crystal, symmetry, case, theory, remark, result
wurtzite GaN, "P63mc, No. 186", "F at an interstitial site paired with a Cd-for-Ga substitution, charge -1, C1 but nearly Cs symmetry, local vibrational mode: the 3rd highest of 8, mostly of atoms other than the defect's F", r2SCAN, may lie within the host's longitudinal optical band, harmonic vibrational frequency 766 cm^-1
bare monoclinic HfO2(-111), -, "band of the rock of CH3 bonded to N (the highest in wavenumber of 3 such; 2 modes per cell) at the reacting site after the step SiMe2(NMe2)2 → SiMe2(NMe2)* + NMe2*, 1.3 nm² cell", r²SCAN+rVV10, such values missed their lab check in r2SCAN+rVV10; the product may have lower forms, intensity-weighted average harmonic wavenumber 1256 cm^-1
Ge on W's site in amorphous W36Si14N50, -, mean over sites, r2SCAN, a learned potential made the glass, "Bader effective charge of Ge, positive for electron loss 0.77 e; atomic volume of Ge from Bader analysis 13.7 Å3; magnetic moment on Ge 0 Bohr magnetons; separation of the germanium atom from its closest neighbor 1.96 Å"
"product complex formed when IrF6 exchanges ligands with Al(N(CH3)2)3 in the gas phase, giving Ir(N(CH3)2)F5 and Al(N(CH3)2)2F", -, total spin 3/2, ωB97X-D3(BJ), spin-contaminated, excess of spin-up over spin-down electrons on the first reactant's atoms 0.41
crystalline CaO, Fm-3m, etch reaction CaO(s) + 2 HCl(g) + CO(g) → CaCl2(CO)(g) + H2O(g), RPBE//r²SCAN+rVV10, only r2SCAN+rVV10 has a lab check's verdict, energy of the overall reaction per atom removed -0.20 eV
C, Fd-3m, "O on C's site next to Sn on C's site, charge +1, spin 1/2, about Cs symmetry, nucleus: C with 4 C at 1.53 to 1.55 Å, 2.32 Å from the atom with the most spin, mean of 2 alike", r²SCAN on HSE06 geometries, in a test radical the isotropic part was over 25% off the all-electron value, ¹³C isotropic hyperfine parameter a_iso 42.4 MHz; dipolar ¹³C hyperfine coupling constant T (A∥ = a_iso + 2T) 5.62 MHz
a regular Si-Si bond with added OH near the interface of nitrided SiO2 on Si(001), -, 1.2 Å into the Si from interface 1, r2SCAN, one site in one model; a lower structure may be missing; not checked against measurements, "energy of the passivation reaction with O2 and H2 molecules as atom reservoirs, Fermi level at the mid-gap of Si, exothermic < 0 -2.95 eV; energy of passivation by H2O with elimination of 1/2 H2 (E_F midway between the Si VBM and CBM, negative if exothermic) -0.47 eV"
1L NbOClI (NbOI2 prototype) with alternating Cl and I bridges and Cl-bridged metal dimers, -, geometry optimization started from a polar phase, LDA, not checked against measurements; it has no polar well, calculated bandgap 0.64 eV
clean C54-TiSi2(001), -, "F atom (bonded to C) of intact adsorbed CF, adsorbed at an areal density of 0.64/nm²", PBEsol ΔSCF on r²SCAN+rVV10 geometries, "its lab check passed, but had no case like this; the thin slab distorts; the surface is metastable, as it has a lower form; at best metastable, as a reacted form is lower", "F 1s core-level binding energy (CLBE, Fermi-level reference, aligned to one measured peak) 685.51 eV"
reaction 1/2 [Cu(iPr-amd)]2(g) + 2 [AlH(CH3)2]2(g) → CuAl(s) + Al(iPr-amd)(CH3)2(g) + 2 Al(CH3)3(g) + 2 H2(g), -, "iPr-amd: N,N'-diisopropylacetamidinate", rev-vdW-DF2, "this method missed its lab check, putting depositions too far uphill", "electronic energy change of the reaction, ΔE -1.20 eV; reaction free energy ΔG(T = 200 °C, p_i = 1 bar for each gas) -3.02 eV; reaction free energy ΔG(T = 300 °C, p_i = 1 bar for each gas) -3.37 eV; reaction free energy ΔG(T = 400 °C, p_i = 1 bar for each gas) -3.72 eV"
"one Mg adatom at the A step of Pt(111), the step with a square microfacet", -, -, transition-state theory on RPBE with PBEsol's prefactor, the same calculation in r2SCAN+rVV10 missed its lab check on barriers, per-path rate constant for hopping along the foot of the step at 25 °C 440000 s⁻¹; per-path rate constant for hopping along the foot of the step at 100 °C 1.2e+07 s⁻¹; per-path rate constant for hopping along the foot of the step at 250 °C 5.2e+08 s⁻¹; per-path rate constant for hopping along the foot of the step at 400 °C 4.2e+09 s⁻¹
a-GaZnO (Ga:Zn = 2:1), -, "O atom (bonded to 3 Ga; 3.33 Å from the defect) at interstitial H (charge -1; as a hydroxyl; nearest metals Ga at 2.4 Å, Zn at 2.7 Å, Ga at 2.8 Å, Ga at 3.0 Å and Ga at 3.0 Å)", r2SCAN, such values missed their lab check; a learned potential made the glass; metals trap two of the electrons, ¹⁷O quadrupole coupling constant (C_Q) 4.88 MHz; η_Q 0.72
CH2/Ir(100), -, -, rev-vdW-DF2, -, nearest surface Ir distance from adsorbate C 2.08 Å; d(C–H) in the adsorbate 1.10 Å
InAs, F-43m, "in biaxial tension in (110), equal strains in the plane, free along its normal", r2SCAN, -, In-As bond length (most elongated bond) under a biaxial strain of 0% 2.646 Å; In-As bond length (most elongated bond) under a biaxial strain of 0.8% 2.659 Å; In-As bond length (most elongated bond) under a biaxial strain of 2% 2.681 Å; In-As bond length (most elongated bond) under a biaxial strain of 4% 2.722 Å; In-As bond length (most elongated bond) under a biaxial strain of 6% 2.766 Å; In-As bond length (most elongated bond) under a biaxial strain of 8% 2.814 Å
gas-phase dissociative ionization e⁻ + NiMe2(cod) → NiMe2 + cod⁺ + 2 e⁻, -, "cod: 1,5-cyclooctadiene", PBE0-D3(BJ)//ωB97X-D3(BJ), not checked against measurements; a ground state's spin is unsure, thermochemical threshold at 0 K 9.77 eV
surface reaction SiH2I2* → SiH2I* + I* on silicon-terminated CoSi2(111) precovered with 3.6 CO/nm², -, slab area 1.12 × 10⁻¹⁴ cm² per cell, harmonic transition-state theory on RPBE//rev-vdW-DF2, "the reactant is unbound in this method, so this means little", log10(k_f/s⁻¹) at 200 °C 6.9; log10(k_f/s⁻¹) at 300 °C 7.8; log10(k_f/s⁻¹) at 400 °C 8.5